FeCoAgPb [F-43m] was studied in DFT (PBE), where its volume equals 16.7 A^3/atom. Mg₂Nb₂VO₈ [C2/c, no. 15] was studied in DFT (r2SCAN), where its largest atomic spin magnetic moment equals 2.510 Bohr magnetons. Within GFN1-xTB (tight binding), In₂Ga₄AlP₇ [Imm2, no. 44] is found to have a Debye temperature Θ_D from the average sound velocity of 349.9 K. Within GLLB-SC, Ta3N5 [Imm2] (+1.5% biaxial strain in the (001) plane) is found to have a reciprocal of the direction-averaged inverse hole effective mass of 1.341 m_0.